Calculated properties

ωB97X-D3(BJ) predicts that gaseous Hf(OiPr) (name: isopropoxohafnium) has a Hirshfeld charge on the Hf atom of 0.17 e, a Hirshfeld charge on the isopropoxo ligand of -0.17 e, a Hirshfeld spin population on the Hf atom of 0.99 and a Hirshfeld spin population on the isopropoxo ligand of 0.00.

ωB97X-D3(BJ) predicts that gaseous Hf(MeCp)Me⁻ (doublet, anion of: methyl(methylcyclopentadienyl)hafnium) has a Hirshfeld charge on the Hf atom of 0.02 e, a Hirshfeld charge on the methylcyclopentadienyl ligand of -0.58 e, a Hirshfeld charge on the methyl ligand of -0.44 e, a Hirshfeld spin population on the Hf atom of 0.77, a Hirshfeld spin population on the methylcyclopentadienyl ligand of 0.23 and a Hirshfeld spin population on the methyl ligand of 0.00.

ωB97X-D3(BJ) predicts that gaseous Hf(EtCp)⁺ (singlet, cation of: (ethylcyclopentadienyl)hafnium) (remark: a ground state's spin is unsure) has a Hirshfeld charge on the Hf atom of 0.73 e and a Hirshfeld charge on the ethylcyclopentadienyl ligand of 0.27 e.

ωB97X-D3(BJ) predicts that gaseous Hf(OMe)3(SMe)⁺ (doublet, cation of: (methanethiolato)trimethoxohafnium) has a Hirshfeld charge on the Hf atom of 0.89 e, a Hirshfeld charge on each methoxo ligand of -0.12 e, a Hirshfeld charge on the methanethiolato ligand of 0.46 e, a Hirshfeld spin population on the Hf atom of 0.03, a Hirshfeld spin population on each methoxo ligand of 0.01 and a Hirshfeld spin population on the methanethiolato ligand of 0.95.

ωB97X-D3(BJ) predicts that gaseous HfCl2(NMe2)⁻ (singlet, anion of: dichloro(dimethylamido)hafnium) has a Hirshfeld charge on the Hf atom of 0.04 e, a Hirshfeld charge on each Cl atom of -0.35 e and a Hirshfeld charge on the dimethylamido ligand of -0.33 e.

ωB97X-D3(BJ) gives gaseous HfF(NMe2) (name: (dimethylamido)fluorohafnium) a Hirshfeld charge on the Hf atom of 0.41 e, a Hirshfeld charge on the F atom of -0.28 e and a Hirshfeld charge on the dimethylamido ligand of -0.12 e.

ωB97X-D3(BJ) gives gaseous HfCl⁻ (triplet, anion of: hafnium monochloride) a Hirshfeld charge on the Hf atom of -0.60 e, a Hirshfeld charge on the Cl atom of -0.40 e, a Hirshfeld spin population on the Hf atom of 1.96 and a Hirshfeld spin population on the Cl atom of 0.04.

ωB97X-D3(BJ) gives gaseous HfCp2Me (name: bis(cyclopentadienyl)(methyl)hafnium) a Hirshfeld charge on the Hf atom of 0.42 e, a least positive Hirshfeld charge on one cyclopentadienyl ligand of -0.08 e, a most positive Hirshfeld charge on one cyclopentadienyl ligand of -0.07 e, a Hirshfeld charge on the methyl ligand of -0.27 e, a Hirshfeld spin population on the Hf atom of 0.73 and a Hirshfeld spin population on each cyclopentadienyl ligand of 0.13.

ωB97X-D3(BJ) predicts that gaseous HfF4(OH2) (name: aquatetrafluorohafnium) has a Hirshfeld charge on the Hf atom of 0.91 e, a least positive Hirshfeld charge on one F atom of -0.30 e, a most positive Hirshfeld charge on one F atom of -0.28 e and a Hirshfeld charge on the aqua ligand of 0.24 e.

ωB97X-D3(BJ) gives gaseous HfF4(OMe2)⁻ (doublet, anion of: (dimethyl ether)tetrafluorohafnium) (remark: the ion is at best metastable) a Hirshfeld charge on the Hf atom of 0.39 e, a least positive Hirshfeld charge on one F atom of -0.37 e, a most positive Hirshfeld charge on one F atom of -0.34 e, a Hirshfeld charge on the dimethyl ether ligand of 0.01 e, a Hirshfeld spin population on the Hf atom of 0.91 and a lowest Hirshfeld spin population on one F atom of 0.01.

ωB97X-D3(BJ) gives gaseous Hf(OMe)4(OH2)⁺ (doublet, cation of: aquatetramethoxohafnium) a Hirshfeld charge on the Hf atom of 0.85 e, a least positive Hirshfeld charge on one methoxo ligand of -0.15 e, a most positive Hirshfeld charge on one methoxo ligand of 0.30 e, a Hirshfeld charge on the aqua ligand of 0.32 e, a Hirshfeld spin population on the Hf atom of 0.00 and a lowest Hirshfeld spin population on one methoxo ligand of 0.00.

ωB97X-D3(BJ) predicts that gaseous HfI3⁺ (singlet, cation of: hafnium triiodide) has a Hirshfeld charge on the Hf atom of 0.75 e and a Hirshfeld charge on each I atom of 0.08 e.

ωB97X-D3(BJ) gives gaseous Hf(NEt2)4⁺ (doublet, cation of: tetrakis(diethylamido)hafnium) a Hirshfeld charge on the Hf atom of 0.68 e, a least positive Hirshfeld charge on one diethylamido ligand of -0.04 e, a most positive Hirshfeld charge on one diethylamido ligand of 0.40 e, a Hirshfeld spin population on the Hf atom of 0.01, a lowest Hirshfeld spin population on one diethylamido ligand of 0.00 and a highest Hirshfeld spin population on one diethylamido ligand of 0.93.

ωB97X-D3(BJ) gives gaseous HfBr4⁺ (doublet, cation of: hafnium tetrabromide) a Hirshfeld charge on the Hf atom of 0.68 e, a least positive Hirshfeld charge on one Br atom of -0.01 e, a most positive Hirshfeld charge on one Br atom of 0.17 e, a Hirshfeld spin population on the Hf atom of -0.01, a lowest Hirshfeld spin population on one Br atom of 0.00 and a highest Hirshfeld spin population on one Br atom of 0.50.